{"formula": "amorphous In-Ga-Zn-O (In:Ga:Zn = 5:1:6)", "case": "O atom (bonded to 2 In and 2 Zn; 2.91 Å from the defect) at interstitial H (charge -1; as H on metal; nearest metals Zn at 1.7 Å, Zn at 1.7 Å, Ga at 2.8 Å, Zn at 3.0 Å and In at 3.1 Å)", "xc": "DFT (r2SCAN)", "remark": "not checked against measurements; a learned potential made the glass; usually not the lowest form at this charge; without the cell's charged background, about 0.2 eV higher per unit of positive charge; with the core hole its sign may differ", "initial-state O 1s core-level shift (CLS) from the mean O binding energy in the defect-free film [eV]": 0.06, "ΔEB(O 1s, initial state) with respect to the same site in the defect-free cell [eV]": 0.22}